First-principles data

Compound  Symmetry  System  Method  Result
monoclinic In5P3Te3  Pc, no. 7  -  r2SCAN+rVV10  magnetic moment 0.0 μB/atom
monoclinic La3PtSn3  C2/m, no. 12  (001)-oriented surface  r2SCAN  surface energy 0.8 J/m2